First-principles data

When YPd2Sn2 [I4/mmm, tetragonal] is calculated with DFT-r2SCAN, the per-atom electron population of the occupied Y(4d) states is 1.9, the occupied Y 4d band centre relative to E_F is -1.96 eV, the per-atom electron population of the occupied Pd(4d) states is 9.4, the occupied Pd 4d band centre relative to E_F is -3.29 eV, the per-atom electron population of the occupied Sn(5s) states is 1.3 and the occupied Sn 5s band centre relative to E_F is -8.04 eV.
When Li8Mn2Pa2O11 [P1, triclinic] is calculated with r2SCAN+U, the per-atom electron population of the occupied O(2p) states is 5.0 and the oxygen 2p band centre (filled states only, valence band top at zero) is -3.18 eV.
When Y8GaP3Se4 [R-3m, rhombohedral] is calculated with DFT-r2SCAN, the per-atom electron population of the occupied Y(4d) states is 2.0, the per-atom electron population of the occupied Ga(4s) states is 1.2, the occupied Ga 4s band centre relative to E_F is -6.11 eV, the per-atom electron population of the occupied Ga(4p) states is 2.6, the occupied Ga 4p band centre relative to E_F is -1.14 eV and the per-atom electron population of the occupied P(3p) states is 4.0.
We ran DFT-r2SCAN on Y2GaSi3 [Imm2, orthorhombic] and found that its per-atom electron population of the occupied Y(4d) states is 2.2, its occupied Y 4d band centre relative to E_F is -2.99 eV, its per-atom electron population of the occupied Ga(4s) states is 1.0, its occupied Ga 4s band centre relative to E_F is -8.62 eV, its per-atom electron population of the occupied Ga(4p) states is 2.4 and its occupied Ga 4p band centre relative to E_F is -4.29 eV.
We ran DFT-r2SCAN on Zr4PtCu3 [Pmm2, orthorhombic] and found that its per-atom electron population of the occupied Zr(4d) states is 3.1, its occupied Zr 4d band centre relative to E_F is -2.07 eV, its per-atom electron population of the occupied Pt(5d) states is 8.8, its occupied Pt 5d band centre relative to E_F is -4.34 eV, its per-atom electron population of the occupied Cu(3d) states is 9.6 and its occupied Cu 3d band centre relative to E_F is -3.57 eV.
We ran DFT-r2SCAN on V4AuSnC2 [P-6m2] and found that its per-atom electron population of the occupied V(3d) states is 3.9, its occupied V 3d band centre relative to E_F is -2.57 eV, its per-atom electron population of the occupied Au(5d) states is 9.6, its occupied Au 5d band centre relative to E_F is -4.83 eV, its per-atom electron population of the occupied Sn(5s) states is 1.4 and its occupied Sn 5s band centre relative to E_F is -8.22 eV.
We ran DFT-r2SCAN on TaNbCAs [P63mc, hexagonal] and found that its per-atom electron population of the occupied As(4s) states is 1.5, its occupied As 4s band centre relative to E_F is -12.19 eV, its per-atom electron population of the occupied As(4p) states is 3.6 and its occupied As 4p band centre relative to E_F is -4.26 eV.
When TiNbWZn [P4mm] is calculated with DFT-r2SCAN, the per-atom electron population of the occupied Ti(3d) states is 3.0, the occupied Ti 3d band centre relative to E_F is -1.55 eV, the per-atom electron population of the occupied Nb(4d) states is 4.5, the occupied Nb 4d band centre relative to E_F is -2.12 eV, the per-atom electron population of the occupied W(5d) states is 5.1 and the occupied W 5d band centre relative to E_F is -2.02 eV.
When Ba3CeCr2O9 [C2] is calculated with r2SCAN+U, the per-atom electron population of the occupied Ba(5p) states is 5.9, the barium 5p band centre (filled states only, valence band top at zero) is -10.87 eV, the per-atom electron population of the occupied Ce(5d) states is 1.7, the cerium 5d band centre (filled states only, valence band top at zero) is -3.22 eV, the per-atom electron population of the occupied Ce(4f) states is 0.9 and the cerium 4f band centre (filled states only, valence band top at zero) is -1.92 eV.
We ran DFT-r2SCAN on NbCoGe [F-43m] and found that its per-atom electron population of the occupied Ge(4p) states is 3.1 and its germanium 4p band centre (filled states only, valence band top at zero) is -2.80 eV.
When MnAl2AsO8 [Cmmm, orthorhombic] is calculated with r2SCAN+U, the per-atom electron population of the occupied As(4p) states is 1.2, the occupied As 4p band centre relative to E_F is -5.87 eV, the per-atom electron population of the occupied O(2p) states is 5.0 and the occupied O 2p band centre relative to E_F is -2.91 eV.
We ran DFT-r2SCAN on Pd6PtAu3 [Pbam, orthorhombic] and found that its per-atom electron population of the occupied Pd(4d) states is 9.3, its occupied Pd 4d band centre relative to E_F is -2.28 eV, its per-atom electron population of the occupied Pt(5d) states is 9.0, its occupied Pt 5d band centre relative to E_F is -2.83 eV, its per-atom electron population of the occupied Au(5d) states is 9.7 and its occupied Au 5d band centre relative to E_F is -4.01 eV.
We ran r2SCAN+rVV10 on (NH4)2C6O8N6 [C2/m, monoclinic] and found that its per-atom electron population of the occupied N(2p) states is 2.9 and its nitrogen 2p band centre (filled states only, valence band top at zero) is -7.20 eV.
When NiPdGa [P4/nmm, tetragonal] is calculated with DFT-r2SCAN, the per-atom electron population of the occupied Ni(3d) states is 8.9, the occupied Ni 3d band centre relative to E_F is -1.54 eV, the per-atom electron population of the occupied Pd(4d) states is 9.3, the occupied Pd 4d band centre relative to E_F is -3.06 eV, the per-atom electron population of the occupied Ga(4s) states is 1.2 and the occupied Ga 4s band centre relative to E_F is -7.19 eV.
When Mg6Pd5In [Immm] is calculated with DFT-r2SCAN, the per-atom electron population of the occupied Pd(4d) states is 9.6, the occupied Pd 4d band centre relative to E_F is -3.12 eV, the per-atom electron population of the occupied In(5s) states is 1.5, the occupied In 5s band centre relative to E_F is -5.94 eV, the per-atom electron population of the occupied In(5p) states is 3.2 and the occupied In 5p band centre relative to E_F is -2.94 eV.
We ran r2SCAN+U on Al2PuAmO6 [I-42m] and found that its per-atom electron population of the occupied Am(6d) states is 1.1, its occupied Am 6d band centre relative to E_F is -5.11 eV, its per-atom electron population of the occupied Am(5f) states is 6.3, its occupied Am 5f band centre relative to E_F is -1.18 eV, its per-atom electron population of the occupied O(2p) states is 5.0 and its occupied O 2p band centre relative to E_F is -4.62 eV.